1. gas-phase reaction SnEt2 → SnEt + Et: CCSD(T)//PBE0-D3(BJ) bond dissociation enthalpy at 298 K 213.3 kJ/mol
2. O_i in a-InGaZnO₄, charge -2, as an oxide ion, with O bonded to Ga at 1.96 Å, Zn at 2.08 Å, In at 2.12 Å, In at 2.13 Å: r2SCAN (remark: a learned potential made the glass) wavenumber of the highest harmonic normal mode of the defect in a frozen host 518 1/cm, Bader charge q_Bader of that O -1.29 e
3. Mo(110) with a top layer of composition Mo0.75Ag0.25: r2SCAN+rVV10 (remark: the added element's arrangement is assumed) Ed − EF (outermost-layer Ag atoms) -4.48 eV, Ed − EF (outermost-layer Mo atoms) -0.18 eV
4. alpha-Al₂O₃, Cl_O–Cl_O, charge +2, atom: Al with 4 O at 1.79 to 1.94 Å and 2 Cl at 2.27 to 2.29 Å, 2.3 Å from the defect: r2SCAN ΔSCF (remark: such values missed their lab check, which had only other elements) Al 2p core-level shift relative to the perfect crystal 0.64 eV, Al 2p BE shift due to initial-state effects, relative to the perfect lattice 0.76 eV, final-state term of the Al 2p CLS (referenced to the defect-free bulk) -0.12 eV